DFT results

compound & symmetry & case & theory & remark & defect formation energy [eV] \\
\hline
Ti$_5$Se$_4$ & I4/m, no. 87 & neutral interstitial carbon, supercell size: 27 atoms, chemical potential limit: Ti-rich & DFT (PBEsol) & doubtful: it includes the strain energy of another functional's geometry & 1.52 \\